Calculations on ordered Zr0.25Hf0.5Ti0.25O2 (space group C222) with PBE+U yield a volume per atom of 13.8 Å³ per atom.

Calculations on Va_Ir[0] in B2 IrAl (supercell size: 32 atoms) with LDA yield a mean radial shift ⟨Δr⟩ of the defect's first neighbours (negative if inward) of -0.121 Å and a largest atomic shift in the host crystal of 0.121 Å.

With GGA-PBE, we obtain for the VNiF(11-20) surface (space group R3m) (6.6 Å thick) an electronic DOS in a window of about ±0.2 eV centered on the Fermi energy of 0.957 states/eV per atom.

With r2SCAN+D3(BJ), we obtain for Bi_Pt (site 2 of 2) in SnPtS2Se2 (space group P3m1) (x_Bi = 25%) (remark: doubtful) a total spin magnetic moment of the cell of 0.274 μ_B and a largest local spin magnetic moment μ_spin of 0.076 μ_B.

Calculations on O_i[0] in LuScSi2O7 (space group C2) (supercell size: 33 atoms) with PBE0 yield a calculated largest E_g near the Fermi energy of 7.523 eV and a calculated HOMO-LUMO gap of 7.523 eV.

Calculations on the ordered PbS0.5Se0.5(100) surface (space group P4/nmm) (6.4 Å thick) with HSE06@PBE yield a CBM depth below vacuum of 3.83 eV.

With GGA-PBE, we obtain for Ga_In[0] (site 3 of 3) in ordered In0.6Ga0.4As (space group Cm) (30-atom host supercell, chemical potentials taken from the elemental phases) a formation energy of -0.18 eV.

With r²SCAN, we obtain for Va_Mg[0] in LiNbO3-type MgSiO3 (supercell size: 40 atoms) a total spin magnetic moment of the cell of 2 μ_B and a largest local spin magnetic moment μ_spin of 0.270 μ_B.

With r²SCAN, we obtain for the rutile-type SiO2(110) surface (11.9 Å thick) an E_vac − E_VBM of 8.34 eV. In the lab, SiO2 (amorphous) shows an ionisation energy of 9.4 eV.

Calculations on ordered Ge0.75Si0.25 (space group R3m) with GGA-PBEsol yield a volume per atom of 22.2 Å³ per atom.

Calculations on the (11-20) surface of Hf3TiC4 (space group R-3m) (8.0 Å film) with GGA-PBE (remark: doubtful: it includes the strain energy of another functional's geometry) yield a surface energy σ of 3.59 J m⁻².

Calculations on ordered Ba0.5Sr0.5Hf0.5Ti0.5O3 (space group Pmmm) with GGA-PBEsol yield an enthalpy of formation of -3.35 eV/atom.

Calculations on the ilmenite NaSbO3(11-20) surface (10.7 Å thick) with rSCAN (remark: doubtful: it includes the strain energy of another functional's geometry) yield a surface energy σ of 1.25 J m⁻².

Calculations on Ge_Pb[0] in PbSi2Ge3 (space group P3m1) (supercell size: 24 atoms) with r²SCAN yield an electronic DOS in a window of about ±0.4 eV centered on the Fermi energy of 0.122 states/eV per atom.

With GGA-PBE, we obtain for the C54 TiSi2(100) surface (space group Fddd) (4.8 Å thick) (remark: doubtful: it includes the strain energy of another functional's geometry) a surface energy σ of 1.96 J m⁻².

With GGA-PBEsol, we obtain for Rb2Pt3S4 (space group Fmmm) a hole effective mass (harmonic mean over directions) of 0.997 m₀ and a maximum zone-centre vibrational frequency of the computational cell of 390.9 cm⁻¹.